Simulation summary

RPBE at r2SCAN's lattice predicts that the N-Sc pair (N(O)–Sc(Hf)) in ZrHfO4 (space group Pc) (polar orthorhombic phase, Hf and Zr in alternate (001) planes, charge +2, at a 3-fold site of O, C1 symmetry, local vibrational mode: the only one) (remark: its lab check passed, but had no case like this) has a harmonic wavenumber of 909 cm-1.
r2SCAN+rVV10 predicts that the band of the Al-O stretch of OH bonded to two Al and Hf (one mode per cell) at the reacting site before the step O-H* + O-Hf(OH)3* → (O)2Hf(OH)2* + H2O (earlier: HfCl4 binds at O-H and loses Cl as HCl, then H2O replaces the grafted group's Cl with OH, releasing HCl (three times)) on (0001)-oriented α-Al2O3 with a hydroxylated surface (15.3 bridging OH sites/nm²) (cell area 1.4 nm²) (remark: such values missed their lab check in r2SCAN+rVV10; less sure, as it couples to atoms that were held) has a harmonic wavenumber of 658 cm-1.